Computed values

formula & symmetry & functional & K$_0$ [GPa] \\
\hline
ZrHf$_2$P & Cmcm, #63 & r2SCAN meta-GGA & 138 \\